Q: What does r2SCAN give for PaO2Br (space group Cmcm, No. 63)?
A: The net spin moment is 0.00 μB/atom.